DFT results

reaction Ru(EtCp)(dmpd)* + O* → Ru(EtCp)* + CH3C(CH2)CHC(CH3)CH2O* on Ru(0001), dmpd: 2,4-dimethylpentadienyl
functional: r2SCAN+rVV10//rev-vdW-DF2
remark: this method puts whole depositions too far uphill; an adsorbed state has a lower form, perhaps behind a barrier
reaction energy E$_{rxn}$, non-interacting separate adsorbates: -1.79 eV

H-transfer step from adsorbed CHCHCHC to the Ir(211) surface, CHCHCHC* → CCHCHC* + H*
functional: rev-vdW-DF2
remark: not checked against measurements
reaction energy E$_{rxn}$, non-interacting separate adsorbates: -0.09 eV

amorphous Al2SiO5, reaction Al-O + H2O → Al-OH + H-O of one molecule with one Al-O bond, at one 1.8 Å bond picked as typical, with the attacked Al bonded to 4 O, and the leaving O to 3 Al at angles of 123° and 127° to the bond
functional: rev-vdW-DF2 on r2SCAN+rVV10 geometries
remark: the same calculation in r2SCAN+rVV10 missed its lab check on reaction energies; a learned potential made the glass; other bonds change too; the search is unsure in glasses with a metal; the attacked bond doesn't fully break
reaction energy relative to the gas-phase molecule and the pristine glass (negative = exothermic): 0.90 eV

dissociation of adsorbed BH into adsorbed B and H on Rh(111)
functional: rev-vdW-DF2
remark: not checked against measurements
reaction energy E$_{rxn}$, non-interacting separate adsorbates: 0.15 eV

reaction Ti(N(CH3)2)2Cl2* + H* → Ti(N(CH3)2)Cl2* + HN(CH3)2* on Al-terminated γ-TiAl(110)
functional: rev-vdW-DF2
remark: this method puts whole depositions too far uphill
reaction energy E$_{rxn}$, non-interacting separate adsorbates: 0.42 eV

the reaction Al(CH3)F2* → AlF2* + CH3* on Mo(110)
functional: r2SCAN+rVV10//rev-vdW-DF2
remark: this method puts whole depositions too far uphill
reaction energy E$_{rxn}$, non-interacting separate adsorbates: -0.29 eV

the reaction cyclo[CCHCHCHCH]* → cyclo[CCHCCHCH]* + H* on N-terminated ε-TaN(10-11)
functional: r2SCAN+rVV10//rev-vdW-DF2
remark: not checked against measurements
reaction energy E$_{rxn}$, non-interacting separate adsorbates: 0.23 eV

methylated amorphous SiO2 (a model of SiOCH), with 2.8 Si-CH3 and 1.4 OH per nm², reaction O-H* + RuCpEt(CO)2 → O-RuEt(CO)2* + CpH (RuCpEt(CO)2 = dicarbonyl(cyclopentadienyl)(ethyl)ruthenium), 1.45 nm² cell
functional: rev-vdW-DF2//r2SCAN+rVV10
remark: not checked against measurements; one patch of a glass that a learned potential made; the slab may have a lower form
energy of the adsorbed products relative to the separated reactants: 0.25 eV
energy of the separated products relative to the separated reactants: 1.18 eV
product desorption energy: 0.92 eV

dimerized Si(100)-(2×1) with one terminal Si-H bond per dimer atom, etch step (*Si)2(*SiH)SiH + H(g) → (*Si)(*SiH)SiH2 + *Si (H• breaking the Si-Si back bond; doped with As; As in place of a subsurface Si, two bonds from the site), 1.18 nm² cell
functional: RPBE//r2SCAN+rVV10
remark: not checked against measurements; a state is metallic, and so sensitive to the k-mesh; for very heavy doping, and the dopant's effect is uncertain by about 0.1 eV
energy change on forming the product from the separated reactants: -1.75 eV

the reaction Al(CH2CHCH2)(N(CH3)2)* → Al(N(CH3)2)* + CH2CHCH2* on Al/Co-terminated CoAl(110)
functional: r2SCAN+rVV10//rev-vdW-DF2
remark: this method puts whole depositions too far uphill; the slab's lower magnetic state isn't used
reaction energy E$_{rxn}$, non-interacting separate adsorbates: -0.32 eV

reaction (Cp)* → CHCHCHCHCH* on Si-terminated NbSi2(10-12)
functional: rev-vdW-DF2
remark: not checked against measurements
reaction energy E$_{rxn}$, non-interacting separate adsorbates: -0.32 eV

clean W(110) surface, reaction AlMe2(OiPr) → AlMe(OiPr)* + Me* (AlMe2(OiPr) = isopropoxodimethylaluminium) at a full inhibitor layer of acetylacetone (enol) (bound by Hacac → C5H7O2* + ½ H2; 2.7 per nm²), 1.48 nm² cell
functional: rev-vdW-DF2//r2SCAN+rVV10
remark: not checked against measurements
energy of the adsorbed products relative to the separated reactants: 0.23 eV

surface reaction Mo(NH$_3$)(OH)(ads) → Mo(NH$_2$)(OH)(ads) + H(ads) on the Mo/N-terminated (001) plane of β-Mo$_2$N
functional: r2SCAN+rVV10//rev-vdW-DF2
remark: this method puts whole depositions too far uphill; the program warned about an electronic state
reaction energy E$_{rxn}$, non-interacting separate adsorbates: -1.21 eV

Cl* + Si$_2$H$_6$* → HCl* + SiH$_3$SiH$_2$* on Si-terminated tetragonal MoSi$_2$(112)
functional: RPBE//rev-vdW-DF2
remark: not checked against measurements
reaction energy E$_{rxn}$, non-interacting separate adsorbates: 0.57 eV

amorphous WO$_3$ with an OH density of 4.1 nm⁻², as a model of native W oxide, reaction RuCp2 → Ru(C5H5)* + C5H5* (RuCp2 = bis(cyclopentadienyl)ruthenium), 1.46 nm² cell
functional: optB88-vdW//r2SCAN+rVV10
remark: not checked against measurements; one patch of a glass that a learned potential made
energy of the adsorbed products relative to the separated reactants: 1.54 eV

GaN(0001), with three F for every four top Ga atoms, etch step *GaF2 + *N + HF(g) + H2O(g) → *GaF2-F + *N-H + H2O(g) (HF splitting its H-F bond over GaF2 and N, with H2O as the proton's relay), 1.05 nm² cell
functional: RPBE//r2SCAN+rVV10
remark: not checked against measurements; other bonds change too; the polar slab has an unscreened field
net reaction energy including product desorption, relative to the separated reactants: 0.04 eV

amorphous MoO$_3$ surface bearing 4.1 OH groups per square nanometer, a model of the native oxide on Mo metal, reaction O-H* + Hf(NMe2)4 → O-Hf(NMe2)3* + HNMe2 (Hf(NMe2)4 = tetrakis(dimethylamido)hafnium) at a full inhibitor layer of aniline (bound by aniline + OH* → C6H6N* + H2O; 2.7 per nm²), 1.46 nm² cell
functional: rev-vdW-DF2//r2SCAN+rVV10
remark: not checked against measurements; one patch of a glass that a learned potential made
energy of the adsorbed products relative to the separated reactants: -2.65 eV

hydroxyl-covered α-Al$_2$O$_3$(0001) surface bearing 15.3 bridging OH groups nm⁻², reaction O-H* + Si2Cl6 → O-Si(SiCl3)Cl2* + HCl (first ligand exchange; SiCl3 = trichlorosilyl), 1.37 nm² cell
functional: RPBE//r2SCAN+rVV10
remark: not checked against measurements
reaction energy at the most stable site found, from separated reactants to separated products: 0.68 eV

H transfer from adsorbed cyclo[CH$_2$CH$_2$CH$_2$CHCH$_2$CH$_2$CHCH] to the Cu(111) surface to form adsorbed cod, cod: 1,5-cyclooctadiene
functional: r2SCAN+rVV10//rev-vdW-DF2
remark: not checked against measurements
reaction energy E$_{rxn}$, non-interacting separate adsorbates: -0.11 eV

the reaction C2H5* → C2H4* + H* on Al/Ni-terminated NiAl(110) precovered with 4.3 CN per nm², 0.94 nm² cell
functional: RPBE//rev-vdW-DF2
remark: not checked against measurements; the search may have missed a lower arrangement of the layer
reaction energy E$_{rxn}$, non-interacting separate adsorbates: 0.34 eV

CH3CH2C(O)CCHCHC* dissociation into CH3CH2CO* and CCHCHC* on Co(0001)
functional: r2SCAN+rVV10//rev-vdW-DF2
remark: not checked against measurements; its magnetic state may differ from rev-vdW-DF2's
reaction energy E$_{rxn}$, non-interacting separate adsorbates: 0.60 eV

amorphous TiO$_2$ with 4.1×10¹⁴ OH/cm², reaction O-[C4H12NSi]* + Hf(NMe2)4 → O-Hf(NMe2)3* + [C4H12NSi]NMe2* (Hf(NMe2)4 = tetrakis(dimethylamido)hafnium) at a full inhibitor layer of bis(dimethylamino)dimethylsilane (bound by SiMe2(NMe2)2 + H* → SiC4H12N* + C2H7N; 2.0 per nm²), less one molecule per cell,, 1.46 nm² cell
functional: r2SCAN+rVV10
remark: not checked against measurements; one patch of a glass that a learned potential made
energy of the adsorbed products relative to the separated reactants: -1.33 eV

the reaction chd* → cyclo[CH2CHCHCHCHCH]* + H* on N/Ti-terminated TiN(100), chd: 1,3-cyclohexadiene
functional: rev-vdW-DF2
remark: not checked against measurements
reaction energy E$_{rxn}$, non-interacting separate adsorbates: 0.23 eV

the reaction SiBrCH3* → CH3* + SiBr* on Si-terminated Mo3Si(110)
functional: rev-vdW-DF2
remark: not checked against measurements
reaction energy E$_{rxn}$, non-interacting separate adsorbates: 0.31 eV